First-principles data

compound; case; functional; remark; result
amorphous InGaZnO4 with 6.9 OH per nm²; reaction O-H* + MoOCl4 → O-MoOCl3* + HCl, 1.16 nm² cell, gas at 10 Pa; transition-state theory on HSE06-D3(BJ)//r2SCAN+rVV10; "r2SCAN+rVV10 missed its lab check on sticking probabilities; a higher saddle may lie on the way; an unconfirmed saddle; from a constrained structure, not a true saddle; includes a rearrangement of the surface; one patch of a glass that a learned potential made; other bonds change too; the adsorbed molecule has a nearly broken bond; the slab has a lower form; with estimated vibrations"; "log10(net TOF / s⁻¹) at 150 °C, without competing reactions -6.9; log10(net TOF / s⁻¹) at 250 °C, without competing reactions -3.0; log10(net TOF / s⁻¹) at 350 °C, without competing reactions -0.3; log10(net TOF / s⁻¹) at 450 °C, without competing reactions 1.6"
non-crystalline HfO2 with 6.7 surface OH groups per square nanometer; "reaction O-H* + HfCp(OMe)3 → O-Hf(C5H5)(OMe)2* + MeOH (HfCp(OMe)3 = (cyclopentadienyl)trimethoxohafnium) at a full inhibitor layer of butanethiol (bound by BuSH + OH* → C4H9S* + H2O; 3.3 per nm²), 10 Pa gas pressure, 1.19 nm² cell"; transition-state theory on r2SCAN+rVV10; "not checked against measurements; a surface atom is drawn up, over an unknown barrier; an unconfirmed saddle; one patch of a glass that a learned potential made; with estimated vibrations"; "log10(net TOF / s⁻¹) at 150 °C, without competing reactions -11.5; log10(net TOF / s⁻¹) at 250 °C, without competing reactions -10.1; log10(net TOF / s⁻¹) at 350 °C, without competing reactions -9.5"
a-Si3N4 with an areal density of 4.3 per nm² for NH2 and 4.3 per nm² for NH; "reaction [C2H4S2]H* + Ru(EtCp)2 → [C2H4S2]Ru(EtCp)* + EtCpH (Ru(EtCp)2 = bis(ethylcyclopentadienyl)ruthenium) at a full inhibitor layer of 1,2-ethanedithiol (bound by ethanedithiol + NH2* → C2H5S2* + NH3; 3.4 per nm²), less one molecule per cell,, 1.16 nm² surface unit cell"; optB88-vdW//r2SCAN+rVV10; "not checked against measurements; a lower path may exist; its edge-sharing tetrahedra may be unusually reactive; one patch of a glass that a learned potential made; the reference layer relaxed to a lower form; the slab has a lower form"; "TS energy relative to separated reactants 0.53 eV; reaction barrier from the adsorbed state 1.64 eV"
clean W(110) surface; "tetrakis(dimethylamido)molybdenum adsorbed on a full inhibitor layer of butanethiol (bound by BuSH → C4H9S* + ½ H2; 6.1 per nm²), 1.48 nm² surface unit cell"; rev-vdW-DF2//r2SCAN+rVV10; not checked against measurements; non-dissociative adsorption energy (negative if bound) -0.39 eV
GaN(0001) with 0.75 ML OH + 0.25 ML H2O on the surface Ga atoms; reaction O-H* + Ru(tmm)(CO)3 → O-Ru(CO)3(tmm·H)* (Ru(tmm)(CO)3 = tricarbonyl(trimethylenemethane)ruthenium), 10 Pa gas pressure, 1.05 nm² cell; transition-state theory on optB88-vdW//r2SCAN+rVV10; "r2SCAN+rVV10 missed its lab check on sticking probabilities; includes a surface proton's move; other bonds change too; the polar slab has an unscreened field; the product can fall back, so it assumes a further step that takes 1 s; the slab has a lower form; with estimated vibrations"; "log10(net TOF / s⁻¹) at 150 °C, without competing reactions -13.2; log10(net TOF / s⁻¹) at 250 °C, without competing reactions -13.3; log10(net TOF / s⁻¹) at 350 °C, without competing reactions -13.5; log10(net TOF / s⁻¹) at 450 °C, without competing reactions -13.5"
pristine (110) surface of NiAl; "reaction Hf(NMe2)4 → Hf(NMe2)3* + NMe2* (Hf(NMe2)4 = tetrakis(dimethylamido)hafnium) at a full inhibitor layer of butanethiol (bound by BuSH → C4H9S* + ½ H2; 6.5 per nm²), less one molecule per cell,, 0.92 nm² surface unit cell"; optB88-vdW//r2SCAN+rVV10; "not checked against measurements; a lower path may exist; a surface atom is drawn up, over an unknown barrier; an inhibitor lifts off the surface, over an unknown barrier; an unconfirmed saddle; includes a rearrangement of the surface; the inhibitors move aside, over an unknown barrier; the reference layer relaxed to a lower form"; "TS energy relative to separated reactants 1.26 eV; reaction barrier from the adsorbed state 2.38 eV; ETS(inhibited) − ETS(uninhibited), each at its best site 2.85 eV"
non-crystalline Al2O3 with 7.2 surface OH groups per square nanometer; "reaction O-H* + AlMe2(OiPr) → O-AlMe2* + iPrOH (AlMe2(OiPr) = isopropoxodimethylaluminium) at a full inhibitor layer of (dimethylamino)trimethylsilane (bound by SiMe3(NMe2) + H* → SiC3H9* + C2H7N; 2.7 per nm²), 10 Pa gas pressure, 1.11 nm² cell"; transition-state theory on HSE06-D3(BJ)//r2SCAN+rVV10; "not checked against measurements; one patch of a glass that a learned potential made; the slab has a lower form; the top may be a constrained point on the way into the layer; with estimated vibrations"; "log10(net TOF / s⁻¹) at 150 °C, without competing reactions -2.1; log10(net TOF / s⁻¹) at 250 °C, without competing reactions -2.5; log10(net TOF / s⁻¹) at 350 °C, without competing reactions -2.9"
bare Ru(0001); "reaction CoCp2 → C10H9Co* + H* (by C-H scission; CoCp2 = bis(cyclopentadienyl)cobalt) at a full inhibitor layer of aniline (bound by aniline → C6H6N* + ½ H2; 1.9 per nm²), 1.57 nm² cell"; optB88-vdW//r2SCAN+rVV10; not checked against measurements; "TS energy relative to separated reactants -0.75 eV; reaction barrier from the adsorbed state 0.39 eV; ETS(inhibited) − ETS(uninhibited), each at its best site 0.54 eV; reaction energy from the separated reactants to the adsorbed products -1.54 eV"